Simulation summary

CaGa2SiN4 (No. 121) was studied in GW (G₀W₀@r2SCAN), where its computed largest spacing between adjacent energy levels near the Fermi level equals 3.228 eV and its computed gap between the highest occupied and lowest unoccupied levels equals 3.228 eV.
Within DSH, Sb substituting for Bi (site 1 of 2) in SiBi4Te7 (P-3m1) (1 in 16) is found to have a computed largest spacing between adjacent energy levels near the Fermi level of 0.770 eV and a computed gap between the highest occupied and lowest unoccupied levels of 0.770 eV.
A neutral Au antisite on the Br site in Ca2AuO2Br (No. 166) (24-atom host supercell) was studied in HSE06, where its computed largest spacing between adjacent energy levels near the Fermi level equals 3.798 eV and its computed gap between the highest occupied and lowest unoccupied levels equals 3.798 eV.
A neutral missing Cd atom (next to 1 S and 3 Te) in MgCd3STe3 (No. 160) (32-atom host supercell) was studied in DD-r2SCANH (remark: doubtful: the moment doesn't fit the electron count, so bands are partly filled on this k-mesh), where its computed largest spacing between adjacent energy levels near the Fermi level equals 1.151 eV, its computed gap between the highest occupied and lowest unoccupied levels equals 0.000 eV, its total magnetization of the cell equals 1 μB and its highest spin magnetic moment among all atomic sites equals 0.140 μB.
A neutral missing O atom (site 1 of 3) in Cs3ReO5 (No. 63) (36-atom host supercell) was studied in HSE06, where its computed largest spacing between adjacent energy levels near the Fermi level equals 2.299 eV and its computed gap between the highest occupied and lowest unoccupied levels equals 2.299 eV.
Experiment gives La2Sn2O7 (Fd-3m) an optical gap of 3.93 eV (cubic, hydrothermal powder, 13 nm crystallites, from absorption edge, UV-vis diffuse reflectance). Within HSE06, lanthanum stannate (No. 227) is found to have a computed largest spacing between adjacent energy levels near the Fermi level of 4.479 eV and a computed gap between the highest occupied and lowest unoccupied levels of 4.479 eV.
A neutral Bi-on-Se antisite (site 2 of 2) in HBiSe2O6 (Cmc21) (60-atom cell) was studied in LC-ωPBE (remark: doubtful), where its computed largest spacing between adjacent energy levels near the Fermi level equals 5.741 eV.
A Sb dopant on a Bi site in bismuth oxytelluride (No. 139) (with 25% antimony) was studied in HISS+SOC, where its computed largest spacing between adjacent energy levels near the Fermi level equals 0.428 eV and its computed gap between the highest occupied and lowest unoccupied levels equals 0.428 eV.
A N dopant on an O site (site 8 of 8) in Ta3NbO10 (No. 8) (with 10% nitrogen) was studied in TASK, where its computed largest spacing between adjacent energy levels near the Fermi level equals 1.738 eV and its computed gap between the highest occupied and lowest unoccupied levels equals 1.738 eV.
Cd4Zn4S7Te (No. 6) was studied in DD-r2SCANH, where its computed largest spacing between adjacent energy levels near the Fermi level equals 1.835 eV and its computed gap between the highest occupied and lowest unoccupied levels equals 1.835 eV.
Within GW (G₀W₀@r2SCAN), CZTS (No. 82) is found to have a computed largest spacing between adjacent energy levels near the Fermi level of 0.604 eV and a computed gap between the highest occupied and lowest unoccupied levels of 0.604 eV.
Experiment gives undoped KF (NaCl structure, Fm-3m) a band gap of 11.0 eV (approximate value). Within PBEsol, Cl substituting for F in KF (Pm-3m) (1 in 16) is found to have a computed largest spacing between adjacent energy levels near the Fermi level of 6.266 eV and a computed gap between the highest occupied and lowest unoccupied levels of 6.266 eV.
Within PBEsol, Pb6SnSe4Te3 (Cm) is found to have a computed largest spacing between adjacent energy levels near the Fermi level of 0.220 eV and a computed gap between the highest occupied and lowest unoccupied levels of 0.220 eV.
Ga2SSe2 (No. 9) was studied in evGW0@r2SCAN, where its computed largest spacing between adjacent energy levels near the Fermi level equals 2.942 eV and its computed gap between the highest occupied and lowest unoccupied levels equals 2.942 eV.
A neutral O interstitial in CsAgC2 (P42/mmc) (32-atom cell) was studied in DD-r2SCANH, where its computed largest spacing between adjacent energy levels near the Fermi level equals 4.641 eV and its computed gap between the highest occupied and lowest unoccupied levels equals 4.641 eV.
A sheet of Pt2S3Se was studied in HSEsol, where its computed largest spacing between adjacent energy levels near the Fermi level equals 2.374 eV and its computed gap between the highest occupied and lowest unoccupied levels equals 2.374 eV.
Within LDA, a Na dopant on a Ca site in titanite-type CaGe2O5 (No. 15) (sublattice concentration 1/4) is found to have a computed largest spacing between adjacent energy levels near the Fermi level of 2.475 eV and a computed gap between the highest occupied and lowest unoccupied levels of 0.000 eV.
Within HSE06, a neutral Ca interstitial in Ba3CaTe4 (Cmmm) (32-atom cell) is found to have a computed largest spacing between adjacent energy levels near the Fermi level of 2.181 eV and a computed gap between the highest occupied and lowest unoccupied levels of 0.000 eV.
Within DD-r2SCANH, Sr2OTe (No. 129) is found to have a computed largest spacing between adjacent energy levels near the Fermi level of 3.568 eV and a computed gap between the highest occupied and lowest unoccupied levels of 3.568 eV.
NaCaYF6 (No. 143) was studied in AM05, where its computed largest spacing between adjacent energy levels near the Fermi level equals 7.652 eV and its computed gap between the highest occupied and lowest unoccupied levels equals 7.652 eV.
Ag substituting for Ca in Ca2Ta2O7 (Fd-3m) (1 in 8) was studied in HSE06, where its computed largest spacing between adjacent energy levels near the Fermi level equals 1.996 eV, its computed gap between the highest occupied and lowest unoccupied levels equals 1.754 eV, its total magnetization of the cell equals 1 μB and its highest spin magnetic moment among all atomic sites equals 0.497 μB.
Within HSE06+D3(BJ), a Sc dopant on a Ti site in TiSn2S2Se4 (No. 164) (sublattice concentration 1/4) is found to have a computed largest spacing between adjacent energy levels near the Fermi level of 0.585 eV and a computed gap between the highest occupied and lowest unoccupied levels of 0.000 eV.
F substituting for O (site 3 of 3) in MgY2HfO6 (P21/c) (1 in 24) was studied in r2SCAN0, where its computed largest spacing between adjacent energy levels near the Fermi level equals 5.167 eV, its computed gap between the highest occupied and lowest unoccupied levels equals 2.508 eV, its total magnetization of the cell equals 1 μB and its highest spin magnetic moment among all atomic sites equals 0.220 μB.
Within MN12-SX, a K dopant on a Cs site in Cs2ThCl6 (No. 225) (sublattice concentration 1/8) is found to have a computed largest spacing between adjacent energy levels near the Fermi level of 6.138 eV and a computed gap between the highest occupied and lowest unoccupied levels of 6.138 eV.